DFT results

Within r²SCAN, trigonal La-Ni-Pd-Ga compound La2NiPd3Ga2 in P3m1, No. 156 is found to have a ΔEf of -0.76 eV per atom.
Cu4Ag3Au2 in C2/m was studied in r²SCAN, where its ΔEf equals 0.03 eV per atom.
triclinic MgCoCl4·8H2O in P-1, No. 2 was studied in r²SCAN+U+rVV10, where its ΔEf equals -1.23 eV per atom.
Within r²SCAN, rhombohedral Ba2NH (barium nitride hydride) in R-3m, No. 166 is found to have a ΔEf of -0.67 eV per atom.
Zr2Ru5GeB2 in P4/mbm was studied in r²SCAN, where its ΔEf equals -0.70 eV per atom.
Within r²SCAN, orthorhombic V-Cr-Al compound V5Cr6Al in Immm, No. 71 is found to have a ΔEf of -0.02 eV per atom.
NH4NaS in R-3m was studied in r²SCAN+rVV10, where its ΔEf equals -0.55 eV per atom.
Within r²SCAN+rVV10, triclinic C15H12N4O2 in P-1, No. 2 is found to have a ΔEf of -0.03 eV per atom.
tetragonal lutetium silver fluoride (LuAg5F8) in I-4, No. 82 was studied in r²SCAN, where its ΔEf equals -2.08 eV per atom.
monoclinic strontium zinc silicide (Sr2ZnSi2) in C2/m, No. 12 was studied in r²SCAN, where its ΔEf equals -0.46 eV per atom.
Sr2TaMoO6 in P21/c was studied in r²SCAN+U, where its ΔEf equals -3.10 eV per atom.
Cu2FeF6 in P21/c was studied in r²SCAN+U, where its ΔEf equals -2.06 eV per atom.
Within r²SCAN, orthorhombic vanadium chromium germanide (V6Cr5Ge) in Immm, No. 71 is found to have a ΔEf of -0.06 eV per atom.
Within r²SCAN+rVV10, monoclinic Be2(AsO4)(OH)·2H2O in P21/c, No. 14 is found to have a ΔEf of -1.68 eV per atom.
Within r²SCAN, orthorhombic La-Ni-Pd compound La3NiPd3 in Imm2, No. 44 is found to have a ΔEf of -0.70 eV per atom.
Within r²SCAN, orthorhombic Ca2Pb (dicalcium plumbide) in Pnma, No. 62 is found to have a ΔEf of -0.72 eV per atom. Experimentally, it has a formation enthalpy of -215.6 kJ/mol.
triclinic Sr2Cu(HSeO3)2(SeO3)2 in P-1, No. 2 was studied in r²SCAN+U, where its ΔEf equals -1.53 eV per atom.
rhombohedral rubidium uranium neptunium selenide (Rb3UNp3Se8) in R-3m, No. 166 was studied in r²SCAN+rVV10, where its ΔEf equals -1.71 eV per atom.
monoclinic rhodium palladium boride (Rh3PdB2) in C2/m, No. 12 was studied in r²SCAN, where its ΔEf equals -0.30 eV per atom.
tetragonal scandium ruthenium iridium silicide (Sc2RuIr3Si4) in P-4m2, No. 115 was studied in r²SCAN, where its ΔEf equals -0.98 eV per atom.
monoclinic La-Ir-Zn compound LaIrZn11 in C2/m, No. 12 was studied in r²SCAN, where its ΔEf equals -0.27 eV per atom.
trigonal CsGeSb in P3m1, No. 156 was studied in r²SCAN+rVV10, where its ΔEf equals -0.34 eV per atom.
LiYbGaF6 in P-31c was studied in r²SCAN, where its ΔEf equals -3.36 eV per atom.
Within r²SCAN, monoclinic Mg-Zn-Ga compound Mg6ZnGa2 in C2/m, No. 12 is found to have a ΔEf of -0.05 eV per atom.
monoclinic Li3SbO4 (lithium orthoantimonate) in P2/c, No. 13 was studied in r²SCAN, where its ΔEf equals -2.02 eV per atom.
Within r²SCAN, orthorhombic scandium platinum telluride (Sc7Pt2Te2) in Imm2, No. 44 is found to have a ΔEf of -1.07 eV per atom.
Within r²SCAN+rVV10, triclinic C12H13N2O8V in P-1, No. 2 is found to have a ΔEf of -0.62 eV per atom.
Within r²SCAN, tetragonal Ca2Ni4Ge3Si in P-4m2, No. 115 is found to have a ΔEf of -0.56 eV per atom.
Within r²SCAN+rVV10, cubic cesium copper americium chloride (Cs2CuAmCl6) in Fm-3m, No. 225 is found to have a ΔEf of -2.06 eV per atom.
monoclinic Mo-Fe-Pt compound MoFePt4 in C2/m, No. 12 was studied in r²SCAN, where its ΔEf equals -0.31 eV per atom.
Within r²SCAN, tetragonal strontium cadmium fluoride (Sr3CdF8) in I4/mmm, No. 139 is found to have a ΔEf of -3.79 eV per atom.
Within r²SCAN, Rb3PdH5 in P4/mbm is found to have a ΔEf of -0.33 eV per atom.